Computed values

Formula; Space group; System; Functional; Result
ordered InSe0.5S0.5 (100) surface; Pmn21; 4.1 Å slab; HSE06@PBE; ionization potential 6.03 eV
rubidium bromide; P4/mmm; Se substitutional on Br, biaxial ε∥ = +1% on (001), 6.25% Se; WC; "net spin magnetisation per cell 1 μ_B; maximum atom-resolved spin moment 0.792 μ_B"